Computed values

We ran r²SCAN on an O atom (bonded to 1 In, 1 Ga and 2 Zn; 3.18 Å from the defect) at an O vacancy (charge 0; the missing O was bonded to 1 In and 2 Zn; nearest metals Zn at 1.9 Å, In at 1.9 Å, Zn at 2.3 Å, Ga at 2.8 Å and Ga at 3.0 Å) in a-InGaZnO4 (remark: such values missed their lab check; a learned potential made the glass) and found that its ¹⁷O quadrupole coupling constant (C_Q) is -2.40 MHz and its EFG tensor asymmetry is 0.24.
We ran ωB97M-V/SMD//B3LYP-D4 on the aqueous cleavage of the Al-F bond of [AlF(H2O)4-F]⁺ by F⁻ (3 further explicit waters, etchant at 1 mol/L, a path on which the metal first binds the new group) (remark: this method missed its lab check) and found that its complexation free energy at 25 °C (reactant complex minus separated reactants) is -12.8 kJ mol⁻¹, its Gibbs energy of activation Δ‡G for TS1 measured from the isolated reactants (formation of the Al-F bond, 25 °C) is 27.1 kJ mol⁻¹, its G(intermediate) − G(separated reactants) at 25 °C (bond intact, new non-aqua ligand on the metal) is -38.2 kJ mol⁻¹, its G_rel(TS2) at 25 °C (Al–F bond rupture, isolated reactants = 0) is 27.3 kJ mol⁻¹ and its ΔG of the product complex vs. separated reactants (25 °C) is -14.3 kJ mol⁻¹.
We ran CCSD(T)//PBE0-D3(BJ) on the gas-phase reaction InMe3 + H2S → InMe2(SH) + CH4 (remark: not checked against measurements) and found that its 298 K reaction enthalpy is -124.9 kJ mol⁻¹.
When CF3C(O)2CHC(CF3)O adsorbed on the Cu (111) facet is calculated with RPBE//rev-vdW-DF2 (remark: the same calculation in rev-vdW-DF2 missed its lab check), the formation energy relative to H2O(g), CH4(g), HF(g) and H2(g) is 13.57 eV.
When a surface O atom (bonded to Si, and to Sn of the adsorbate; 0.4 Å below the adsorbate-free surface's top heavy atom) beside the adsorbed product of the step O-Sn(NMe2)3* + H → O-Sn(NMe2)2(NMeCH2)* + H2 (earlier: Sn(NMe2)4 binds at O-H and loses NMe2 as HNMe2) on α-cristobalite SiO2(101) surface with 4.9 single silanol groups per nm² (adsorption density 0.61 nm⁻²) is calculated with HSE06 ΔSCF on r2SCAN+rVV10 geometries (remark: its lab check passed, but had no case like this; the product may have lower forms), the O 1s core-level binding energy (CLBE, from the surface's pre-adsorption vacuum level, aligned to one measured peak) is 537.04 eV and the O 1s BE shift from the substrate signal is -0.91 eV.
We ran a mean-field microkinetic model on optB88-vdW//rev-vdW-DF2 (worse than guessing on published processes) on thermal ALD of TiSi on Si-terminated TiSi(210) (axes b < c < a) from TiCl4, then SiH2Cl2 (doses: 10 Pa for 2 s then 100 Pa for 10 s, with 5 s purges) (remark: this model missed its lab check; no growth of TiSi; that may be false, as this functional puts deposition too far uphill) and found that its net areal density of Si atoms added per cycle at 400 °C is 0.071 atoms/nm² and its net areal density of Ti atoms added per cycle at 400 °C is 0.036 atoms/nm².
We ran harmonic transition-state theory on rev-vdW-DF2 on CH3CH2CH2_ads → CH3CH2CH_ads + H_ads on silicon-terminated TiSi2(111) with the C54 structure (remark: this method missed its lab check on barriers) and found that its 200 °C forward rate constant, log10(k/s⁻¹) is 4.8, its 300 °C forward rate constant, log10(k/s⁻¹) is 6.2, its 400 °C forward rate constant, log10(k/s⁻¹) is 7.3 and its log10(k_rev/s⁻¹) at 300 °C, per site at unit coverages is 8.8.
When the reaction Ta(HN(CH3)2)(N(CH3)2)(NH2)* → Ta(N(CH3)2)(NH2)* + HN(CH3)2* on N-terminated ε-TaN(10-11) is calculated with rev-vdW-DF2 (remark: this method missed its lab check), the barrier height from the adsorbed reactant to the transition state is 0.80 eV.